Calculated properties

RPBE on r2SCAN+rVV10 geometries gives single Cs adatom on a free-standing h-BN monolayer containing a single N vacancy (remark: not checked against measurements; assumes that the spin changes freely) a top-to-bottom penetration barrier (Eb) from the as-landed adsorbed state of 10.11 eV and a bottom-to-top penetration barrier (Eb) from the as-landed adsorbed state of 10.11 eV. DFT-r2SCAN predicts that TaMoN [#129] (remark: not checked against measurements; the lattice has imaginary phonons at 295 K in one or more functionals) has a combined area of the spin-up and spin-down Fermi surfaces of 23.2 Å⁻², a ⟨vF⟩ of 8.22 ×10⁵ m/s and a density of states at the Fermi level of 0.231 states/(eV atom).